{"compound": "gas-phase dissociation Si(OMe)(OEt)⁻ → Si(OEt) + OCH3⁻", "method": "ωB97M-V//ωB97X-D3(BJ)", "remark": "not checked against measurements; more diffuse functions might bind the anion more; the ion is at best metastable", "dissociation energy at 0 K [eV]": 3.01}
{"compound": "the gas-phase dissociation BMe(NH3)⁺ → B(NH3) + CH3⁺", "method": "ωB97M-V//ωB97X-D3(BJ)", "remark": "not checked against measurements", "dissociation energy at 0 K [eV]": 7.66}
{"compound": "the gas-phase dissociation WF4Cl⁻ → WF4 + Cl⁻", "method": "ωB97M-V//ωB97X-D3(BJ)", "remark": "not checked against measurements", "dissociation energy at 0 K [eV]": 2.26}
{"compound": "loss of neutral V from gas-phase V(NH2)⁺ to give NH2⁺", "method": "ωB97M-V//ωB97X-D3(BJ)", "remark": "not checked against measurements; a ground state's spin is unsure", "dissociation energy at 0 K [eV]": 7.95}
{"compound": "gas-phase dissociation Ag(allyl)⁺ → Ag⁺ + allyl", "method": "ωB97M-V//ωB97X-D3(BJ)", "remark": "not checked against measurements; unsure, as CCSD(T) disagrees", "dissociation energy at 0 K [eV]": 1.56}
{"compound": "gas-phase bond cleavage in RuOBr4⁻ yielding RuBr4 + O⁻", "method": "ωB97M-V//ωB97X-D3(BJ)", "remark": "not checked against measurements; unsure, as CCSD(T) disagrees", "dissociation energy at 0 K [eV]": 6.08}
{"compound": "gas-phase dissociation SiH3(NHtBu)⁺ → SiH2(NHtBu) + H⁺", "method": "ωB97M-V//ωB97X-D3(BJ)", "remark": "not checked against measurements", "dissociation energy at 0 K [eV]": 8.97}
{"compound": "gas-phase fragmentation reaction [Co(SiCl3)(CO)2]⁺ → [CO]⁺ + Co(SiCl3)(CO)", "method": "ωB97M-V//ωB97X-D3(BJ)", "remark": "not checked against measurements", "dissociation energy at 0 K [eV]": 7.82}
{"compound": "gas-phase fragmentation [Rh(CO)(PH3)]⁺ → [Rh(CO)]⁺ + PH3", "method": "ωB97M-V//ωB97X-D3(BJ)", "remark": "not checked against measurements; a ground state's spin is unsure", "dissociation energy at 0 K [eV]": 1.94}
{"compound": "the gas-phase dissociation Hf(OiPr)3⁺ → Hf(OiPr)2⁺ + OiPr", "method": "ωB97M-V//ωB97X-D3(BJ)", "remark": "not checked against measurements", "dissociation energy at 0 K [eV]": 5.27}
{"compound": "gas-phase dissociation SiPh(OMe)2⁺ → SiPh(OMe)⁺ + OCH3", "method": "ωB97M-V//ωB97X-D3(BJ)", "remark": "not checked against measurements", "dissociation energy at 0 K [eV]": 5.23}
{"compound": "gas-phase dissociation ZnMe(hmds)⁻ → Zn(hmds) + CH3⁻", "system": "hmds: bis(trimethylsilyl)amido", "method": "ωB97M-V//ωB97X-D3(BJ)", "remark": "not checked against measurements; the ion is at best metastable", "dissociation energy at 0 K [eV]": 3.12}
{"compound": "gas-phase dissociation toluene⁺ → CH2Ph + H⁺", "method": "ωB97M-V//ωB97X-D3(BJ)", "remark": "not checked against measurements", "dissociation energy at 0 K [eV]": 8.65}
{"compound": "gas-phase dissociation HfCl3(OiPr)⁺ → HfCl3 + OiPr⁺ (rearranged)", "method": "ωB97M-V//ωB97X-D3(BJ)", "remark": "not checked against measurements", "dissociation energy at 0 K [eV]": 0.91}
{"compound": "gas-phase dissociation Pt(O2CH)⁻ (rearranged) → Pt + O2CH⁻", "method": "ωB97M-V//ωB97X-D3(BJ)", "remark": "not checked against measurements; a ground state's spin is unsure", "dissociation energy at 0 K [eV]": 1.71}
{"compound": "H⁺ loss from the rearranged gas-phase LaH2(NH2)⁺ ion to give LaH(NH2)", "method": "ωB97M-V//ωB97X-D3(BJ)", "remark": "not checked against measurements", "dissociation energy at 0 K [eV]": 10.00}